HSE06 run on TaI2Cl2 (Immm) finished: computed smallest direct band-gap energy Eg,dir = 0.74 eV
r²SCAN+rVV10 run on KNi3P (I4mm, #107) finished: formation energy from the elements = 0.01 eV/atom
HSE06 run on Na2Ni3Se4 (Fddd) finished: computed band gap = 1.16 eV
r²SCAN run on Lu2Co15Cd2 (R-3m, #166) finished: mass density = 9.67 g/cm3, signed distance to the hull of all other phases (positive above) = 124 meV per atom, atomisation energy per atom = 4.27 eV/atom, density of states at the Fermi level = 0.69 per eV per atom